## Lu(OH)2Br in P21/m
r2SCAN+rVV10 results
bulk modulus B: 58 GPa

## cadmium disulfate (CdS2O7) in P2_1/c
r2SCAN shifted to the HSE06 gap results
long-wavelength index of refraction: 1.60
high-frequency dielectric constant: 2.57
index of refraction at 589 nm: 1.61
long-wavelength Δn: 0.008
double refraction for 589 nm light: 0.008
Vd: 72

## BaCo2Sn8 in Cccm
r²SCAN results
average QTAIM charge of Ba: 1.26 e
average QTAIM charge of Co: -0.51 e
average QTAIM charge of Sn: -0.03 e

## KLaTiS4 in P2_1/m
r2SCAN+rVV10 shifted to the HSE06 gap results
long-wavelength index of refraction: 2.30
high-frequency dielectric constant: 5.28
index of refraction at 589 nm: 2.45
long-wavelength Δn: 0.138
double refraction for 589 nm light: 0.176
Vd: 11

## C22H36MnN6O12 in P-1
r2SCAN+rVV10 results
modulus of elasticity in shear: 8.0 GPa
elastic modulus (E): 20.8 GPa
Poisson ratio (ν): 0.30
mass density: 1.60 g/cm³
bulk modulus under hydrostatic loading: 15.8 GPa
universal anisotropy index (5G_V/GR + KV/KR − 6): 2.7

## Zr4AlC2Bi in P-6m2
r²SCAN results
average QTAIM charge of Zr: 1.57 e
average QTAIM charge of Al: -0.96 e
average QTAIM charge of C: -2.22 e
average QTAIM charge of Bi: -0.90 e

## RbH2PO4 in I-42d
r²SCAN results
in-plane (ab) electron effective mass: 0.49 m₀
me* along c: 0.54 m₀

## MgPt4Zn2Ge in P4/mmm
r²SCAN results
bulk modulus B: 178 GPa